Computed values

According to derived from VASP (r2SCAN) and from the RPA on formation and cohesion (on r2SCAN's orbitals), Ti2InN in P63/mmc has a formation energy difference (RPA − DFT) of 0.125 eV per atom. At the derived from our DFT code (r2SCAN) and from the RPA on formation and cohesion (on r2SCAN's orbitals) level, Hf2N2S in P-3m1 shows a formation energy difference (RPA − DFT) of 0.131 eV per atom. According to derived from ABINIT (r2SCAN) and from the RPA on formation and cohesion (on r2SCAN's orbitals), BaMg2S3 in Cmcm has a formation energy difference (RPA − DFT) of -0.04 eV per atom. At the derived from our DFT code (r2SCAN) and from the RPA on formation and cohesion (on r2SCAN's orbitals) level, Cs2Ni3S4 in Fmmm shows a formation energy difference (RPA − DFT) of 0.05 eV per atom. According to derived from VASP (r2SCAN) and from the RPA on formation and cohesion (on r2SCAN's orbitals), Sc5Ru4Pb in R-3m has a formation energy difference (RPA − DFT) of 0.04 eV per atom. According to derived from our DFT code (r2SCAN) and from the RPA on formation and cohesion (on r2SCAN's orbitals), alpha-iron sesquioxide has a formation energy difference (RPA − DFT) of -0.012 eV per atom. According to derived from our DFT code (r2SCAN) and from the RPA on formation and cohesion (on r2SCAN's orbitals), SrLaTe2 in R-3m has a formation energy difference (RPA − DFT) of 0.106 eV per atom. At the derived from VASP (r2SCAN) and from the RPA on formation and cohesion (on r2SCAN's orbitals) level, YScSi in I4/mmm shows a formation energy difference (RPA − DFT) of 0.036 eV per atom. According to derived from our DFT code (r2SCAN) and from the RPA on formation and cohesion (on r2SCAN's orbitals), YMoN3 in C2/c has a formation energy difference (RPA − DFT) of 0.236 eV per atom. According to derived from VASP (r2SCAN) and from the RPA on formation and cohesion (on r2SCAN's orbitals), Sc4SbTe4 in I4/m has a formation energy difference (RPA − DFT) of 0.053 eV per atom. According to derived from ABINIT (r2SCAN) and from the RPA on formation and cohesion (on r2SCAN's orbitals), Pd5TlSe in P4/mmm has a formation energy difference (RPA − DFT) of -0.024 eV per atom. According to derived from our DFT code (r2SCAN) and from the RPA on formation and cohesion (on r2SCAN's orbitals), scheelite-type SrMoO4 in I41/a has a formation energy difference (RPA − DFT) of 0.122 eV per atom.